Computed values

When Mo₅Ti (P4/mmm) is calculated with LDA, the density of states within about 0.2 eV of the Fermi energy is 0.556 states/eV per atom.